{"compound": "hexagonal La2O3", "space_group": "P-3m1", "system": "B migration by the interstitial mechanism, path: the lowest for long-range travel within one plane, charge -1", "method": "HSE", "remark": "a change of spin could lower the barrier; not checked against measurements", "migration energy ΔEm [eV]": 1.80}